Computed values

## SbS2 (C2/m)
DFT-HSE06 results
calculated band gap: 1.35 eV

## ordered LuMg0.5Cd1.5 (Pmm2)
r2SCAN+rVV10 results
calculated density: 8.57 g/cm3
formation energy with respect to competing phases: 57 meV per atom
E_coh per atom: 2.74 eV atom⁻¹
Fermi-level density of states: 0.62 per eV per atom